Calculated properties

NbCoCu₄ [F4̄3m] by BLYP → density of states N(E) averaged over approximately E_F ± 0.2 eV 0.414 states/eV per atom
Ta₂WGe₂ [P4/mbm] by SOGGA → density of states N(E) averaged over approximately E_F ± 0.2 eV 0.541 states/eV per atom
CoAg₃ [Pm3̄m] by r2SCAN+SOC → density of states N(E) averaged over approximately E_F ± 0.2 eV 0.302 states/eV per atom, highest spin magnetic moment among all atomic sites 1.993 Bohr magnetons, magnitude of the largest atomic orbital magnetic moment 0.075 Bohr magnetons
Hf3Ti3Ir2 [R32] by HISS → density of states N(E) averaged over approximately E_F ± 0.2 eV 0.772 states/eV per atom
Sn₃S₄Te₂ [P3̄m1], in the unit cell of Ti₃S₄Te₂ by rev-vdW-DF2 → density of states N(E) averaged over approximately E_F ± 0.2 eV 0.406 states/eV per atom
TaWN₂ [P6̄m2], -1.2% isotropic strain within the (0001) plane by LDA (VWN) → density of states N(E) averaged over approximately E_F ± 0.2 eV 0.389 states/eV per atom, average v_F 5.859 10⁵ m/s
ZrFe₅B₂ [Immm], non-spin-polarized by HSE06 hybrid DFT → density of states N(E) averaged over approximately E_F ± 0.2 eV 0.572 states/eV per atom
PtAlIn [P4/nmm], +0.75% uniaxial strain along [100] by SCAN → density of states N(E) averaged over approximately E_F ± 0.2 eV 0.379 states/eV per atom
CeRhIn [P6̄2m], +0.75% isotropic strain within the (0001) plane by DFT (PBEsol) → density of states N(E) averaged over approximately E_F ± 0.2 eV 1.555 states/eV per atom, E_strained − E_unstrained 0.366 meV atom⁻¹, mean in-plane stress (negative in compression) 0.697 GPa
IrCoZnGa [F4̄3m] by DFT-LDA → density of states N(E) averaged over approximately E_F ± 0.2 eV 0.419 states/eV per atom, average v_F 5.343 10⁵ m/s
SrRh4P3 [P4/mmm] by r2SCAN meta-GGA → density of states N(E) averaged over approximately E_F ± 0.2 eV 0.325 states/eV per atom
Sc2OS2 [P4/nmm] by WC → density of states N(E) averaged over approximately E_F ± 0.2 eV 0.182 states/eV per atom